With TPSS, we obtain for CsHgSe in No. 63 a formation energy per atom of -0.46 eV atom⁻¹.
With DFT-PBEsol, we obtain for SnGe in No. 186 a ΔE relative to P3m1 of -35.44 meV per atom.